MEAM (force field) predicts that the (110) surface of Mo<sub>5</sub>Pt<sub>4</sub> intermetallic (I4/mmm) (slab thickness = 17.7 Å) has a surface energy of 2.4 J/m2.
HISS gives the (010) surface of scandium silver fluoride ScAgF<sub>4</sub> (P2<sub>1</sub>/c) (slab thickness = 5.2 Å) (remark: doubtful: it includes the strain energy of another functional's geometry) a surface energy of 0.2 J/m2.
r2SCAN+SOC predicts that the (010) surface of Ca<sub>3</sub>Pd<sub>2</sub>Au intermetallic (Cmmm) (slab thickness = 14.8 Å) has a surface energy of 0.8 J/m2.
SevenNet-l3i5 (machine-learned potential) predicts that the (11-20) surface of Cd<sub>3</sub>BeS<sub>2</sub>Te<sub>2</sub> (R3m) (slab thickness = 6.3 Å) has a surface energy of 0.2 J/m2.
r2SCAN+SOC gives the (010) surface of Au<sub>2</sub>RbPSe<sub>4</sub> (I222) (slab thickness = 4.0 Å) (remark: doubtful: it includes the strain energy of another functional's geometry) a surface energy of 0.1 J/m2.
PBEsol predicts that the (110) surface of ScTiIrNi intermetallic (F-43m) (slab thickness = 4.4 Å) has a surface energy of 1.6 J/m2.
PBEsol predicts that the (10-10) surface of Nb<sub>2</sub>CoAl<sub>3</sub> intermetallic (P6<sub>3</sub>/mmc) (slab thickness = 13.3 Å) has a surface energy of 2.2 J/m2.
MACE-MPA-0 (machine-learned potential) gives the (100) surface of MgPtIn intermetallic (I4mm) (slab thickness = 15.6 Å) a surface energy of 1.0 J/m2.
r²SCAN gives the (001) surface of titanium germanide Ti<sub>2</sub>Ge (P4/nmm) (slab thickness = 14.2 Å) a surface energy of 1.6 J/m2.
r²SCAN gives the (10-10) surface of Y3Rh2NiIn3 (P-62m) (19.3 Å film) a surface energy of 1.4 J/m2.
WC predicts that the (100) surface of mercury thallium chloride HgTlCl (P4/nmm) (slab thickness = 8.7 Å) (remark: doubtful: it includes the strain energy of another functional's geometry) has a surface energy of 0.2 J/m2.
LDA gives the (100) surface of Sr2NiO3Cl (P4/nmm) (3.8 Å film) (remark: doubtful: it includes the strain energy of another functional's geometry) a surface energy of 1.0 J/m2.
mBEEF predicts that the (100) surface of Cs2SnCl3Br (I4mm) (13.7 Å film) (remark: doubtful: it includes the strain energy of another functional's geometry) has a surface energy of 0.1 J/m2.
WC predicts that the (010) surface of Pt<sub>3</sub>Ni<sub>4</sub> intermetallic (Immm) (slab thickness = 3.6 Å) (remark: doubtful: it includes the strain energy of another functional's geometry) has a surface energy of 2.7 J/m2.
MACE-MPA-0+D3(BJ) (machine-learned potential) predicts that the (110) surface of potassium lithium oxide KLiO (Cmce) (slab thickness = 12.8 Å) has a surface energy of 0.7 J/m2.
WC gives the (010) surface of AlGa<sub>2</sub>BAs<sub>4</sub> (Cm) (slab thickness = 9.6 Å) (remark: doubtful: it includes the strain energy of another functional's geometry) a surface energy of 0.6 J/m2.
HSE06 gives the (001) surface of LiBiF4 (I41/a) (11.2 Å film) a surface energy of 0.5 J/m2.
PBEsol predicts that the (010) surface of AlGaB<sub>2</sub>P<sub>4</sub> (Cm) (slab thickness = 5.2 Å) has a surface energy of 1.1 J/m2.
SCAN+rVV10 gives the (110) surface of ruthenium palladium phosphide RuPdP (F-43m) (slab thickness = 7.8 Å) (remark: doubtful: it includes the strain energy of another functional's geometry) a surface energy of 2.0 J/m2.
MEAM (force field) gives the (100) surface of Pt4Cu3 (I4/mmm) (5.4 Å film) a surface energy of 1.5 J/m2.
HISS predicts that the (11-20) surface of Ir<sub>2</sub>CoPt intermetallic (R3m) (slab thickness = 6.7 Å) (remark: doubtful: it includes the strain energy of another functional's geometry) has a surface energy of 2.6 J/m2.
r2SCAN+SOC gives the (111) surface of Sc<sub>3</sub>Ga intermetallic (Pm-3m) (slab thickness = 10.0 Å) a surface energy of 1.3 J/m2.
PBEsol predicts that the (100) surface of TaFe<sub>2</sub>Pt intermetallic (I-4m2) (slab thickness = 3.7 Å) has a surface energy of 2.9 J/m2.
LDA gives the (110) surface of MgTiAuAg intermetallic (F-43m) (slab thickness = 11.4 Å) (remark: doubtful: it includes the strain energy of another functional's geometry) a surface energy of 1.5 J/m2.